First-principles data

Compound	Space group	System	Functional	Remark	Result
gaseous GaCl(NEt2)⁻	-	singlet, anion of: chloro(diethylamido)gallium	ωB97X-D3(BJ)	-	Ga-Cl internuclear distance 2.409 angstrom; Ga-N internuclear distance 1.937 angstrom; angle subtended at Ga by Cl and N 96 °
H-transfer step from adsorbed CH3C(CH2)OH to the Ru(10-15) surface, CH3C(CH2)OH* → CH3C(CH)OH* + H*	-	-	optB88-vdW//rev-vdW-DF2	the same calculation in rev-vdW-DF2 missed its lab check	energy barrier for the surface reaction from the adsorbed initial state 0.59 eV; E_TS − E(gas-phase reactant) -1.34 eV
self-trapped holes (a peroxide at charge +2) in amorphous In-Ga-Zn oxide (In:Ga:Zn = 1:3:2)	-	-	DD-PBE0	a learned potential made the glass; not checked against measurements, and a related check on crystals missed	standard deviation σ of the defect transition level between charge states +2 and 0, over sites at the VB top 0.17 eV; s.d. across sites at the valence band maximum of the transition energy level ε(+2/0), with the VBM as the energy zero 0.17 eV
the reaction MoOCl* → MoCl* + O* on Mo(110)	-	-	harmonic transition-state theory on optB88-vdW//rev-vdW-DF2	the same calculation in rev-vdW-DF2 missed its lab check on barriers	log10 k_f(200 °C) in s⁻¹ 7.7; log10 k_f(300 °C) in s⁻¹ 8.6; log10 k_f(400 °C) in s⁻¹ 9.2; log10 of the backward rate constant in site⁻¹ s⁻¹ at 300 °C and unit coverages 8.1
hydroxylated hexagonal La2O3(0001) (10.0 OH/nm²)	-	O atom (in ClMoO2; bonded to Mo, and to La of the surface; accepting an H bond from O) of the adsorbed product of the step O-H* + MoO2Cl2 → O-MoO2Cl* + HCl, 0.83 nm⁻² coverage	HSE06 ΔSCF on r2SCAN+rVV10 geometries	its lab check passed, but had no case like this; one of several forms of this termination; the surface is metastable, as it has a lower form; the substrate's O line converged slowly; the product may have lower forms; a little less sure, as it converged slowly	O 1s relative binding energy (substrate line set to zero) 2.30 eV
surface-bound CH3CHCHC(CH3)O on aluminum-terminated RuAl(100)	-	-	rev-vdW-DF2	-	shortest C-Al distance (adsorbate C, surface Al) 2.06 angstrom; shortest O-Al distance (adsorbate O, surface Al) 1.83 angstrom; longest C–C bond in the adsorbed species 1.53 angstrom; intra-adsorbate C–O bond length 1.33 angstrom
amorphous In-Ga-Zn-O (In:Ga:Zn = 2:1:2)	-	O atom (bonded to 1 In and 2 Ga; 2.96 Å from the defect) at an O vacancy (charge 0; the missing O was bonded to 1 In and 2 Ga; nearest metals Ga at 1.6 Å, Ga at 1.6 Å, In at 2.7 Å, Ga at 3.2 Å and Zn at 3.3 Å)	LAK on r2SCAN geometries	such values missed their lab check; a learned potential made the glass; the sign means little, as η is near 1	oxygen-17 quadrupolar coupling C_Q 4.32 MHz
an isolated pair of neutral B and Cr atoms	-	lowest electronic state found, positive if the Cr end is positive	scalar-relativistic r2SCAN	-	dipole moment at a separation of 0.35 Å 2.00 D; dipole moment at a separation of 0.4 Å 1.70 D; dipole moment at a separation of 0.45 Å 1.53 D; dipole moment at a separation of 0.5 Å 1.54 D; dipole moment at a separation of 0.6 Å -3.04 D; dipole moment at a separation of 0.7 Å -2.87 D
surface reaction NH3_ads + I_ads → NH2_ads + HI_ads on Si-terminated NbSi2(10-12)	-	-	harmonic transition-state theory on optB88-vdW//rev-vdW-DF2	the same calculation in rev-vdW-DF2 missed its lab check on barriers	log10 of the forward rate constant in s⁻¹ at 200 °C, per site at unit coverages -0.2; log10 of the forward rate constant in s⁻¹ at 300 °C, per site at unit coverages 2.0; log10 of the forward rate constant in s⁻¹ at 400 °C, per site at unit coverages 3.6; log10 of the backward rate constant in site⁻¹ s⁻¹ at 300 °C and unit coverages 8.8
Ru substituting for Co at the Σ11 (113)[1-10] symmetric tilt grain boundary in fluorite CoSi2	-	one solute atom per 0.94 nm²	PBEsol	not checked against measurements	min E_seg vs. substitutional solute in bulk CoSi2 (E_seg < 0: segregation favored) -1.36 eV
diamond cubic Si	Fd-3m, no. 227	substitutional C atom adjacent to a substitutional As atom, total spin moment of 1 μB in the 0 charge state and 0 μB in the -1 charge state	DD-r2SCAN	the pair isn't bound at some charges; such values missed their lab check	Franck–Condon shift d_FC in charge state 0, from the geometry of charge state -1 0.14 eV; Huang–Rhys factor in charge state 0, starting from the geometry of charge state -1 4.3; energy of the effective phonon mode at charge 0, 1D configuration coordinate for the 0/-1 transition 31 meV; Franck–Condon shift d_FC in charge state -1, from the geometry of charge state 0 0.13 eV; Huang–Rhys factor in charge state -1, starting from the geometry of charge state 0 4.1; energy of the effective phonon mode at charge -1, 1D configuration coordinate for the 0/-1 transition 32 meV
Cu(hfac)2 adsorbed on Al-terminated θ-CuAl2(001) precovered with 15.9 Al per nm²	-	1.83 nm² cell, hfac: hexafluoroacetylacetonate	r2SCAN+rVV10//rev-vdW-DF2	the same calculation in rev-vdW-DF2 missed its lab check on clean surfaces; it may split as it lands	chemisorption or physisorption energy (negative if bound) -4.73 eV
elementary step Ti(CH3CH(CH2)CH3)Cl3* → TiCl3* + CH3CH(CH2)CH3* over γ-TiAl(110) with Al termination	-	-	harmonic transition-state theory on rev-vdW-DF2	this method missed its lab check on barriers	log10 k_f(200 °C) in s⁻¹ 7.6; log10 k_f(300 °C) in s⁻¹ 8.7; log10 k_f(400 °C) in s⁻¹ 9.4; log10 of the backward rate constant in site⁻¹ s⁻¹ at 300 °C and unit coverages 10.0
formation of [Cd(C2H8N2)(H2O)4]²⁺ from [Cd(H2O)7]²⁺ and C2H8N2 with release of 3 H2O in aqueous solution	-	ligand, in any protonation state: ethylenediamine	PBE0-D3(BJ)/SMD//B3LYP-D4 with no outer waters	the same calculation in ωB97M-V/SMD missed its lab check; the method's mean absolute error on like measurements is 8.8 log units	base-10 logarithm of the binding constant K at 25 °C 14.0
vacancy–adatom pair (V_Mo with an adjacent H adatom) in isolated single-layer 2H-MoS2	-	-	HSE06	such sites, shapes and spins missed their lab check	N_↑ − N_↓ (q = -2) 1 μB; d(H–S) to the nearest neighbour at q = -2 1.35 angstrom; h_H above the outer atomic plane (q = -2) 1.06 angstrom; q_Bader(H), charge state -2 -0.02 e
TiSi2(001) (Strukturbericht C54, clean surface)	-	I atom (bonded to Hf, and to Ti of the surface; one of 4 alike) of intact adsorbed HfI4, 0.64 nm⁻² coverage	PBEsol ΔSCF on r2SCAN+rVV10 geometries	not checked against measurements; the thin slab distorts; the surface is metastable, as it has a lower form	I 3d5/2 core-electron binding energy shift (ΔCEBE) relative to I bound to Hf in an isolated HfI4 molecule once the adsorbate-free substrate's work function is added -2.68 eV